* Mo6RuAg (Pm-3): optB86b-vdW (remark: doubtful: it includes the strain energy of another functional's geometry) E_form 0.23 eV atom⁻¹
* LaSrSi4 (I-4m2): LDA E_form -0.59 eV atom⁻¹